DFT results

Task: estimate the SevenNet-l3i5 (machine-learned potential) result for rhombohedral PtAuIn2Ge2 (R-3m, No. 166) (uniaxial [11-20] strain of +1.6%).
Answer: volume 22.2 Å³/atom